- (100) face of ZnCl2 in the δ phase, reaction Zn* + 2 Cl* + H2O(g) → Zn vacancy + ZnCl(OH)(g) + HCl(g) at a top Zn atom (originally bonded to 4 Cl), 1.82 nm² cell: ωB97M-V//r2SCAN+rVV10 (remark: r2SCAN+rVV10 missed its lab check on which materials etch) overall reaction energy per atom removed 3.51 eV
- (11-20) surface of α-AlF3, reaction Al* + 3 F* + HCOOH(g) → Al vacancy + AlF2(HCOO)(g) + HF(g) at a top Al atom (originally bonded to 5 F), 1.39 nm² cell: r2SCAN+rVV10 (remark: this method missed its lab check on which materials etch) overall reaction energy per atom removed 3.92 eV